According to r2SCAN, the (110) surface plane of MoHfN2O2 (C2/m) (11.2 Å slab) has an ionization energy of 6.19 eV. At the PBE level, SnRbCsBr4Cl2 (I-4m2) shows a formation energy of -1.41 eV per atom. When AgBr (Fm-3m) is measured, the ionisation energy is 6 eV (photoemission threshold). According to PBE+D3(BJ), the (001) surface plane of bromargyrite (silver(I) bromide) (11.7 Å slab) has an ionization energy of 5.43 eV. At the PBE+D3(BJ) level, a sheet of WMoS2Se2 (Pm) (1 layer) shows a mean distance to the nearest neighbour of 2.445 Å, a height between the outermost atoms of 3.393 Å, a lattice constant a of 3.222 Å and a lattice constant b of 5.567 Å. According to PBEsol, Sn substituting for Ga (site 2 of 4) in Ga6P5N (Cm) (1 in 18) has a lattice constant a of 6.459 Å, a lattice constant b of 11.21 Å, a lattice constant c of 6.544 Å, a mean distance from the doped site to its nearest neighbour of 2.258 Å and a change in volume per atom of 1.479 %. At the SevenNet-0 (machine-learned potential) level, In2CuAu3 (P4mm) (remark: without LO-TO splitting) shows a highest zone-center phonon of 148 cm⁻¹. At the HSE06@PBE level, the (001) surface of diamond cubic Si (Fd-3m) (9.5 Å film, hydrogen-capped) shows an electron affinity of 3.51 eV. At the PBEsol level, a neutral P-on-S antisite (site 2 of 3) in TiP2S6 (Fdd2) (36-atom cell) shows a calculated widest gap near the Fermi level of 0.550 eV and a calculated gap between filled and empty levels of 0.449 eV.